Calculated properties

| crystal | symmetry | functional | calculated smallest direct band-gap energy Eg,dir [eV] |
|---|---|---|---|
| CCsNS | #62 | r2SCAN | 4.76 |